According to PBEsol, GdAl₃ (space group R-3m) has a current weighted mean free path at 300 K of 11 nm and a size of the currents spin polarisation of 0.0 %.
According to PBEsol, A-site-ordered perovskite BaLaCo₂O₆ (space group P4/mmm) has a current weighted mean free path at 300 K of 5.7 nm and a currents spin polarisation towards the majority of 49 %.
At the PBEsol level, Fe₂MnGa (space group P4/mmm) shows a current weighted mean free path at 300 K of 6.1 nm and a currents spin polarisation towards the majority of 54 %.
According to PBEsol, URh₃B (space group Pm-3m) has a current weighted mean free path at 300 K of 37 nm and a currents spin polarisation towards the majority of -48 %.